Computed values

tetragonal (P42/nmc) Hf0.5Zr0.5O2:La with La at a cation-site fraction of 6.25% and compensating V_O at an O-site fraction of 1.56%, clamped to the polar phase's (111) plane at 0% biaxial strain, in its own lowest orientation, one quasi-random Hf15Zr15La2O63 cell
functional: r2SCAN+rVV10
remark: not checked against measurements; the tetragonal cell is distorted, and is tetragonal only on average
average high-frequency dielectric constant ε∞: 4.87

tetragonal (P42/nmc) Hf0.5Zr0.5O2:Gd with Gd at a cation-site fraction of 6.25% and compensating V_O at an O-site fraction of 1.56%, clamped to the polar phase's (001) plane at +3% biaxial strain, in its own lowest orientation, one quasi-random Hf15Zr15Gd2O63 cell
functional: GGA-PBEsol
remark: not checked against measurements; the tetragonal cell is distorted, and is tetragonal only on average
average high-frequency dielectric constant ε∞: 5.16

tetragonal (P42/nmc) HfO2 co-doped with 6.25 at.% Y and 6.25 at.% Ta (cation basis), stress-free, one quasi-random Hf28Y2Ta2O64 cell
functional: LDA
remark: not checked against measurements; the atoms moved further after the cell was relaxed, which leaves some stress
average high-frequency dielectric constant ε∞: 5.23

tetragonal (P42/nmc) ZrO2 co-doped with 3.12 at.% Y and 3.12 at.% Ta (cation basis), stress-free, one quasi-random Zr30YTaO64 cell
functional: HSE
remark: not checked against measurements
average high-frequency dielectric constant ε∞: 4.72

tetragonal (P42/nmc) ZrO2:Ba with Ba at a cation-site fraction of 3.12% and compensating V_O at an O-site fraction of 1.56%, clamped to the polar phase's (001) plane at +1% biaxial strain, in its own lowest orientation, one quasi-random Zr31BaO63 cell
functional: GGA-PBEsol
remark: not checked against measurements; the tetragonal cell is distorted, and is tetragonal only on average
average high-frequency dielectric constant ε∞: 5.40

tetragonal (P42/nmc) HfO2:Al with Al at a cation-site fraction of 12.5% and compensating V_O at an O-site fraction of 3.12%, clamped to the polar phase's (111) plane at +2% biaxial strain, in its own lowest orientation, one quasi-random Hf28Al4O62 cell
functional: GGA-PBEsol
remark: not checked against measurements; the tetragonal cell is distorted, and is tetragonal only on average
average high-frequency dielectric constant ε∞: 4.80

Hf0.5Zr0.5O2:Gd,Ta (6.25 and 6.25 cat%, respectively) in the monoclinic P21/c phase, stress-free, one quasi-random Hf14Zr14Gd2Ta2O64 cell
functional: r²SCAN
remark: not checked against measurements
average high-frequency dielectric constant ε∞: 4.72

tetragonal (P42/nmc) ZrO2 with Sr on 3.12% of the cation sites and compensating vacancies on 1.56% of the O sites, clamped to the polar phase's (111) plane at +1% biaxial strain, in its own lowest orientation, one quasi-random Zr31SrO63 cell
functional: r2SCAN+rVV10
remark: not checked against measurements
average high-frequency dielectric constant ε∞: 5.01

tetragonal (P42/nmc) Hf0.5Zr0.5O2:Lu with Lu at a cation-site fraction of 6.25% and compensating V_O at an O-site fraction of 1.56%, clamped to the polar phase's (001) plane at 0% biaxial strain, in its own lowest orientation, one quasi-random Hf15Zr15Lu2O63 cell
functional: LDA
remark: not checked against measurements
average high-frequency dielectric constant ε∞: 5.30

cation-codoped polar orthorhombic HfO2 containing Sc (3.12% of cation sites) and Nb (3.12% of cation sites), stress-free, one quasi-random Hf30ScNbO64 cell
functional: HSE
remark: not checked against measurements
average high-frequency dielectric constant ε∞: 4.46

polar orthorhombic (Pca21) HfO2 with In on 3.12% of the cation sites and Nb on 3.12% of the cation sites, stress-free, one quasi-random Hf30InNbO64 cell
functional: r²SCAN
remark: not checked against measurements
average high-frequency dielectric constant ε∞: 4.76

monoclinic (P21/c) ZrO2 with N on 1.56% of the anion sites and F on 1.56% of the anion sites, stress-free, Zr32O62NF cell
functional: HSE
remark: not checked against measurements
average high-frequency dielectric constant ε∞: 4.53

monoclinic (P21/c) Hf0.5Zr0.5O2 with Nb on 6.25% of the cation sites and N on 3.12% of the anion sites, stress-free, one quasi-random Hf15Zr15Nb2O62N2 cell
functional: HSE
remark: not checked against measurements
average high-frequency dielectric constant ε∞: 4.56

polar orthorhombic (Pca21) HfO2 with Gd on 6.25% of the cation sites, Sc on 6.25% of the cation sites and compensating vacancies on 3.12% of the O sites, stress-free, one quasi-random Hf28Gd2Sc2O62 cell
functional: r²SCAN
remark: not checked against measurements
average high-frequency dielectric constant ε∞: 4.62

Nb,N-codoped t-ZrO2 (P42/nmc) with 3.12% Nb on the cation sublattice and 1.56% N on the anion sublattice, stress-free, one quasi-random Zr31NbO63N cell
functional: r²SCAN
remark: not checked against measurements
average high-frequency dielectric constant ε∞: 5.16

tetragonal (P42/nmc) HfO2:Nd with Nd at a cation-site fraction of 18.8% and compensating V_O at an O-site fraction of 4.69%, stress-free, one quasi-random Hf26Nd6O61 cell
functional: r²SCAN
remark: not checked against measurements; the tetragonal cell is distorted, and is tetragonal only on average; nearer to cubic than to tetragonal
average high-frequency dielectric constant ε∞: 4.61

tetragonal (P42/nmc) ZrO2:Cd with Cd at a cation-site fraction of 3.12% and compensating V_O at an O-site fraction of 1.56%, stress-free, one quasi-random Zr31CdO63 cell
functional: HSE
remark: not checked against measurements
average high-frequency dielectric constant ε∞: 4.70

HfO2:Y,Sc (P21/c monoclinic), Y on 3.12% and Sc on 3.12% of cation sites, compensating vacancies on 1.56% of O sites, stress-free, one quasi-random Hf30YScO63 cell
functional: LDA
remark: not checked against measurements
average high-frequency dielectric constant ε∞: 4.93

Ba-doped m-HfO2 (P21/c), 3.12 cat% Ba, with 1.56% compensating O vacancies, stress-free, one quasi-random Hf31BaO63 cell
functional: r2SCAN+rVV10
remark: not checked against measurements
average high-frequency dielectric constant ε∞: 4.57

Sr-doped m-ZrO2 (P21/c), 3.12 cat% Sr, with 1.56% compensating O vacancies, stress-free, one quasi-random Zr31SrO63 cell
functional: GGA-PBEsol
remark: not checked against measurements
average high-frequency dielectric constant ε∞: 5.23

tetragonal (P42/nmc) ZrO2 with Ge on 6.25% of the cation sites and uncompensated vacancies on 1.56% of the O sites, stress-free, one quasi-random Zr30Ge2O63 cell
functional: r2SCAN+rVV10
remark: not checked against measurements
average high-frequency dielectric constant ε∞: 5.12

Hf0.5Zr0.5O2:Ge (Pca2₁, Ge on 3.12% of cation sites), stress-free, one quasi-random Zr16Hf15GeO64 cell
functional: LDA
remark: not checked against measurements
average high-frequency dielectric constant ε∞: 5.32

tetragonal (P42/nmc) ZrO2:Ag with Ag at a cation-site fraction of 6.25% and compensating V_O at an O-site fraction of 4.69%, stress-free, one quasi-random Zr30Ag2O61 cell
functional: LDA
remark: not checked against measurements
average high-frequency dielectric constant ε∞: 5.56

ZrO2, tetragonal, S.G. P42/nmc, 12.5% of cation sites occupied by Ti, clamped to the polar phase's (001) plane at +2% biaxial strain, in its own lowest orientation, one quasi-random Zr28Ti4O64 cell
functional: LDA
remark: not checked against measurements; the tetragonal cell is distorted, and is tetragonal only on average
average high-frequency dielectric constant ε∞: 5.61